{"compound": "the gas-phase dissociative electron attachment e⁻ + BMe → B + CH3⁻", "method": "ωB97M-V//ωB97X-D3(BJ)", "remark": "not checked against measurements", "minimum energy thermochemically required for the reaction at 0 K [eV]": 4.00}
{"compound": "the gas-phase ion-pair formation e⁻ + Rh(C5Me5)(CO) → Rh(C5Me5)⁻ + CO⁺ + e⁻", "method": "ωB97M-V//ωB97X-D3(BJ)", "remark": "not checked against measurements; a ground state's spin is unsure", "minimum energy thermochemically required for the reaction at 0 K [eV]": 15.59}
{"compound": "the gas-phase dissociative electron attachment e⁻ + WF3(OH) → WF3⁻ + OH", "method": "CCSD(T)//ωB97X-D3(BJ)", "remark": "not checked against measurements", "minimum energy thermochemically required for the reaction at 0 K [eV]": 3.29}
{"compound": "the gas-phase dissociative ionization e⁻ + Ga(NMe2) → Ga⁺ + NMe2 + 2 e⁻", "method": "ωB97M-V//ωB97X-D3(BJ)", "remark": "not checked against measurements", "minimum energy thermochemically required for the reaction at 0 K [eV]": 8.98}
{"compound": "AlO + F⁻ channel of DEA to gaseous AlOF", "method": "r2SCAN-D4//ωB97X-D3(BJ)", "remark": "not checked against measurements", "minimum energy thermochemically required for the reaction at 0 K [eV]": 2.51}
{"compound": "dissociative electron attachment to gas-phase Ni(CO)2(PF3) producing Ni(CO)2⁻ and PF3", "method": "ωB97M-V//ωB97X-D3(BJ)", "remark": "not checked against measurements; the double hybrid and the other functionals disagree", "minimum energy thermochemically required for the reaction at 0 K [eV]": 0.78}
{"compound": "gas-phase electron-impact dissociative ionization ScCl3(OH2) + e⁻ → Cl⁺ + ScCl2(OH2) + 2e⁻", "method": "B2GP-PLYP-D3(BJ)//ωB97X-D3(BJ)", "remark": "not checked against measurements", "minimum energy thermochemically required for the reaction at 0 K [eV]": 18.17}
{"compound": "gas-phase dissociative ionization e⁻ + InMe2(SMe) → InMe(SMe)⁺ + CH3 + 2 e⁻", "method": "B2GP-PLYP-D3(BJ)//ωB97X-D3(BJ)", "remark": "not checked against measurements", "minimum energy thermochemically required for the reaction at 0 K [eV]": 8.87}
{"compound": "gas-phase ion-pair formation e⁻ + TiCpCl → TiCp⁺ + Cl⁻ + e⁻", "method": "B2GP-PLYP-D3(BJ)//ωB97X-D3(BJ)", "remark": "not checked against measurements", "minimum energy thermochemically required for the reaction at 0 K [eV]": 7.51}
{"compound": "the gas-phase dissociative electron attachment e⁻ + SiF2(NMe2) → SiF2 + NMe2⁻", "method": "CCSD(T)//ωB97X-D3(BJ)", "remark": "not checked against measurements", "minimum energy thermochemically required for the reaction at 0 K [eV]": 1.55}
{"compound": "CH2F + Br⁻ channel of DEA to gaseous CH2FBr", "method": "B2GP-PLYP-D3(BJ)//ωB97X-D3(BJ)", "remark": "not checked against measurements", "minimum energy thermochemically required for the reaction at 0 K [eV]": -0.40}
{"compound": "gas-phase electron-impact dissociative ionization ZrCl(OH)3 + e⁻ → OH⁺ + ZrCl(OH)2 + 2e⁻", "method": "ωB97M-V//ωB97X-D3(BJ)", "remark": "not checked against measurements", "minimum energy thermochemically required for the reaction at 0 K [eV]": 18.36}
{"compound": "WF + S⁻ channel of DEA to gaseous WSF", "method": "B2GP-PLYP-D3(BJ)//ωB97X-D3(BJ)", "remark": "not checked against measurements", "minimum energy thermochemically required for the reaction at 0 K [eV]": 3.83}
{"compound": "gas-phase ion-pair formation e⁻ + AlMe2(OSiMe3) → AlMe(OSiMe3)⁺ (rearranged) + CH3⁻ + e⁻", "method": "r2SCAN-D4//ωB97X-D3(BJ)", "remark": "not checked against measurements", "minimum energy thermochemically required for the reaction at 0 K [eV]": 9.58}
{"compound": "gas-phase dissociative ionization e⁻ + SiHEt2 → SiEt2⁺ + H + 2 e⁻", "method": "r2SCAN-D4//ωB97X-D3(BJ)", "remark": "not checked against measurements", "minimum energy thermochemically required for the reaction at 0 K [eV]": 10.25}
{"compound": "MoOF + Cl⁻ channel of DEA to gaseous MoOFCl", "method": "B2GP-PLYP-D3(BJ)//ωB97X-D3(BJ)", "remark": "not checked against measurements", "minimum energy thermochemically required for the reaction at 0 K [eV]": 0.86}
{"compound": "gas-phase ion-pair formation e⁻ + SeHPh → SePh⁺ + H⁻ + e⁻", "method": "r2SCAN-D4//ωB97X-D3(BJ)", "remark": "not checked against measurements", "minimum energy thermochemically required for the reaction at 0 K [eV]": 10.41}
{"compound": "gas-phase electron-impact dissociative ionization WCl4Br + e⁻ → Cl⁺ + WCl3Br + 2e⁻", "method": "PBE0-D3(BJ)//ωB97X-D3(BJ)", "remark": "not checked against measurements", "minimum energy thermochemically required for the reaction at 0 K [eV]": 15.74}
{"compound": "gas-phase dissociative ionization e⁻ + Mg(vinyl)Cl → Mg(vinyl)⁺ + Cl + 2 e⁻", "method": "r2SCAN-D4//ωB97X-D3(BJ)", "remark": "not checked against measurements", "minimum energy thermochemically required for the reaction at 0 K [eV]": 11.61}
{"compound": "gas-phase dissociative electron attachment e⁻ + pyrrole → C4H4N (SMILES C1=C[N]C=C1) + H⁻", "method": "PBE0-D3(BJ)//ωB97X-D3(BJ)", "remark": "not checked against measurements", "minimum energy thermochemically required for the reaction at 0 K [eV]": 3.40}
{"compound": "Si(SiH3)Cl2 + Cl⁻ channel of DEA to gaseous Si(SiH3)Cl3", "method": "B2GP-PLYP-D3(BJ)//ωB97X-D3(BJ)", "remark": "not checked against measurements", "minimum energy thermochemically required for the reaction at 0 K [eV]": 1.03}
{"compound": "reaction MgCl(NCO)(g) + e⁻ → MgCl(g) + NCO⁻(g)", "method": "ωB97M-V//ωB97X-D3(BJ)", "remark": "not checked against measurements", "minimum energy thermochemically required for the reaction at 0 K [eV]": 1.27}
{"compound": "the gas-phase dissociative electron attachment e⁻ + InMe(vinyl) → In(vinyl) + CH3⁻", "method": "PBE0-D3(BJ)//ωB97X-D3(BJ)", "remark": "not checked against measurements", "minimum energy thermochemically required for the reaction at 0 K [eV]": 1.16}
{"compound": "gas-phase dissociative ionization e⁻ + guan → CH3CHNC(N(CH3)2)NCH(CH3)2⁺ + CH3 + 2 e⁻", "system": "parent molecule: the neutral radical of the N,N'-diisopropyl-2-dimethylamidoguanidinato ligand", "method": "ωB97M-V//ωB97X-D3(BJ)", "remark": "not checked against measurements", "minimum energy thermochemically required for the reaction at 0 K [eV]": 8.22}
{"compound": "the gas-phase dissociative electron attachment e⁻ + Au(PF3) → Au⁻ + PF3", "method": "ωB97M-V//ωB97X-D3(BJ)", "remark": "not checked against measurements", "minimum energy thermochemically required for the reaction at 0 K [eV]": -1.25}
{"compound": "gas-phase ion-pair formation e⁻ + SeH(OtBu) → Se(OtBu)⁺ + H⁻ + e⁻", "method": "B2GP-PLYP-D3(BJ)//ωB97X-D3(BJ)", "remark": "not checked against measurements", "minimum energy thermochemically required for the reaction at 0 K [eV]": 10.43}
{"compound": "dissociative ionization of gaseous CF3CF2CH3 to C2F5⁺ + CH3 + 2e⁻ by electron impact", "system": "parent molecule: 1,1,1,2,2-pentafluoropropane", "method": "r2SCAN-D4//ωB97X-D3(BJ)", "minimum energy thermochemically required for the reaction at 0 K [eV]": 13.18}
{"compound": "gas-phase electron-impact dissociative ionization (CF3)2CHOH + e⁻ → F⁺ + CF3CH(CF2)OH + 2e⁻", "system": "parent molecule: hexafluoroisopropanol", "method": "r2SCAN-D4//ωB97X-D3(BJ)", "minimum energy thermochemically required for the reaction at 0 K [eV]": 22.70}
{"compound": "gas-phase electron-impact dissociative ionization TaO2(OH) + e⁻ → OH⁺ + TaO2 + 2e⁻", "method": "CCSD(T)//ωB97X-D3(BJ)", "remark": "not checked against measurements", "minimum energy thermochemically required for the reaction at 0 K [eV]": 17.84}
{"compound": "gas-phase dissociative ionization e⁻ + GaMe2(Me-amd) → GaMe2⁺ + Me-amd + 2 e⁻", "system": "Me-amd: N,N'-dimethylacetamidinato", "method": "B2GP-PLYP-D3(BJ)//ωB97X-D3(BJ)", "remark": "not checked against measurements", "minimum energy thermochemically required for the reaction at 0 K [eV]": 10.23}
{"compound": "gas-phase ion-pair formation e⁻ + AlMe(tBu) → Al(tBu)⁺ + CH3⁻ + e⁻", "method": "B2GP-PLYP-D3(BJ)//ωB97X-D3(BJ)", "remark": "not checked against measurements", "minimum energy thermochemically required for the reaction at 0 K [eV]": 8.84}
{"compound": "gas-phase ion-pair formation e⁻ + SiEt(NMe2)2 → Si(NMe2)2⁺ + C2H5⁻ + e⁻", "method": "ωB97M-V//ωB97X-D3(BJ)", "remark": "not checked against measurements", "minimum energy thermochemically required for the reaction at 0 K [eV]": 9.28}